First-principles data

Task: estimate the rev-vdW-DF2 result for the decomposition Al(CH3)ClI* → AlClI* + CH3* on θ-CuAl2(101) with Al/Cu termination.
Answer: length of the breaking Al-C bond in the transition state 2.04 Å, magnitude of the TS imaginary frequency with the slab atoms held fixed 61 cm⁻¹, net atomic Bader charges summed over the adsorbate in the transition state -0.14 e and zero-point vibrational energy correction to the forward reaction barrier -0.02 eV

Task: estimate the rev-vdW-DF2 result for the reaction Al(C2H5)(Cp)* → Al(Cp)* + C2H5* on Al/Ru-terminated RuAl(110).
Answer: length of the breaking Al-C bond in the transition state 2.50 Å, magnitude of the TS imaginary frequency with the slab atoms held fixed 115 cm⁻¹, net atomic Bader charges summed over the adsorbate in the transition state 0.15 e and zero-point vibrational energy correction to the forward reaction barrier -0.03 eV

Task: estimate the rev-vdW-DF2 result for the reaction Al(C2H5)3I* + ZrI3* → Al(C2H5)2I* + Zr(C2H5)I3* on Al-terminated D023-ZrAl3(110) (remark: a reactant or product has no intact minimum).
Answer: length of the breaking Al-C bond in the transition state 2.52 Å, length of the forming C-Zr bond in the transition state 3.43 Å, magnitude of the TS imaginary frequency with the slab atoms held fixed 29 cm⁻¹, net atomic Bader charges summed over the adsorbate in the transition state -1.20 e and zero-point vibrational energy correction to the forward reaction barrier 0.03 eV

Q: What does rev-vdW-DF2 give for AlH(CH3)2* → AlH(CH3)* + CH3* over Al3Sc(111) terminated by Al and Sc, cyclopentadienyl precoverage 3.0 nm⁻² (2.03 nm² surface supercell) (remark: the surface itself rearranges; may include a further rebuilding of the surface)?
A: The length of the breaking Al-C bond in the transition state is 2.58 Å, the magnitude of the TS imaginary frequency with the slab atoms held fixed is 133 cm⁻¹, the net atomic Bader charges summed over the adsorbate in the transition state is -1.00 e and the zero-point vibrational energy correction to the forward reaction barrier is 0.00 eV.